Simulation summary

When In2AlP2As in Imm2 (on the lattice of In2GaP2As) is calculated with LDA, the electron effective mass is 0.08 m_e. We ran PBE on CsAu in Pm-3m and found that its electron effective mass is 0.27 m_e. When Sr3HfTi2O9 in Cmmm (+2% biaxial strain in the (001) plane) is calculated with mBJ, the electron effective mass is 1.02 m_e. We ran PBE on Sc6InAlN8 in Pmmm (-1.5% uniaxial strain along [100]) and found that its electron effective mass is 0.25 m_e.